First-principles data

Calculations on Ag4 Ga1 In1 [Cmcm, #63] (-1% biaxial strain in the (100) plane) with HSE06 yield a theoretical bandgap of 0.00 eV.